Computed values

1. short-circuited Ir(111)/Hf0.5Zr0.5O2(111)/Ir(111) capacitor with the film in the ferroelectric Pca2_1 phase, 6 cation planes thick, ordered alloy, fcc Ir strained to fit the film, abrupt single-domain model, polarization counted from cubic fluorite, polarized from bottom to top, with one O vacancy just under cation plane 2 from the bottom (by its place in the cubic fluorite), on a site that is threefold in the bulk, one per 45 Å², neutral cell, planes counted from the interface that the polarization points away from: r2SCAN+rVV10 (remark: not checked against measurements; the defect may be spread over several sites) band shift due to the defect at cation plane 1, relative to E_F -0.12 eV, band shift due to the defect at cation plane 2, relative to E_F -0.04 eV, band shift due to the defect at cation plane 3, relative to E_F -0.24 eV, band shift due to the defect at cation plane 4, relative to E_F -0.14 eV, band shift due to the defect at cation plane 5, relative to E_F -0.08 eV, band shift due to the defect at cation plane 6, relative to E_F -0.02 eV
2. short-circuited NiSi2(110)/HfO2(001)/NiSi2(110) capacitor with a ferroelectric Pca2_1 film, 8 cation planes thick, fluorite-type NiSi2 strained to fit the film, abrupt single-domain model, polarization counted from cubic fluorite, polarized from bottom to top, with one O moved from the film's outermost layer into the electrode at the top interface, one per 79 Å², neutral cell, planes counted from the interface that the polarization points away from: r2SCAN+rVV10 (remark: not checked against measurements) band shift due to the defect at cation plane 1, relative to E_F -0.03 eV, band shift due to the defect at cation plane 2, relative to E_F -0.05 eV, band shift due to the defect at cation plane 3, relative to E_F -0.07 eV, band shift due to the defect at cation plane 4, relative to E_F -0.08 eV, band shift due to the defect at cation plane 5, relative to E_F -0.07 eV, band shift due to the defect at cation plane 6, relative to E_F -0.04 eV